Ca2 In3 Pd2, thin film exposing the (110) face, ~8 Å thick, indexed on the ordered crystal's axes, outermost Ca replaced by Li / HSE / work function Φ 4.00 eV
rhombohedral O3 Sn1 Zr1 [R-3, no. 148], isolated sheet, thickness of 3 layers / HSE / ionization potential 5.34 eV
cubic Co1 Ga1 Hf1 Ni1 (110) surface [F-43m, no. 216], t_film = 8.5 Å / HSE (remark: doubtful: the k-mesh, or the interpolation on it, may be too coarse) / work function Φ 4.22 eV
CsFeGaF6 [P312], neutral O interstitial, 27-atom cell / r²SCAN / net spin magnetic moment per cell 14 μ_B / largest atomic spin magnetic moment 3.901 μ_B